Computed values

VLuO3 perovskite; PBEsol; magnetization M: 0.4 μ_B/atom
Ca2SnO4 [Pbam], Zr substituting for Ca, 1 in 8; r²SCAN+D3(BJ)-ATM; substitution energy: 1.4 eV
Sc8P3S4 [C2/m, monoclinic]; HSE06; density of states N(E) averaged over approximately EF ± 0.4 eV: 0.319 states/eV per atom
K5AuCl4 [C2/m], (100) surface, 12.9 Å film; HSE06; electron affinity χ: 0.9 eV
Ag4PtPdY6 [I4/mmm, tetragonal]; LDA (remark: doubtful: it includes the strain energy of another functional's geometry); ΔE_mix vs. P4/mmm Y3PtAg2 and P4/mmm Y3PdAg2: -3.497 meV per atom
As2Se3, S substituting for Se (3-fold site) in a sheet, 1 in 27; r2SCAN; E_vac − E_VBM: 5.5 eV
Ni2PtCoFe4 [Pmm2, orthorhombic], Cr_Fe (next to 4 Co, 4 Fe, 2 Ni and 2 Pt), sublattice concentration 1/16; r2SCAN (remark: doubtful: the cells may differ in a second way, such as a distortion that only some of them made, so their differences needn't come from the stated change); substitution energy: 0.3 eV
Ge7SiC4 [P3m1, trigonal], Si_Ge× (site 3 of 7), 36-site supercell; PBEsol; density of states N(E) averaged over approximately EF ± 0.4 eV: 0.237 states/eV per atom
BiMnCsCl6 [P312, trigonal]; r2SCAN; maximum local spin moment: 4.578 Bohr magnetons
Sc6Zn5Sn, (010) film, about 7 Å thick ({110} on the underlying cubic axes); PBEsol; calculated Eg: 0.0 eV
ZnRh3Ca2 [R-3m, rhombohedral]; LDA; density of states N(E) averaged over approximately EF ± 0.4 eV: 0.904 states/eV per atom
HfSn2PtSe8 [Cm], sheet, 1 layer; rev-vdW-DF2; E_vac − E_VBM: 5.9 eV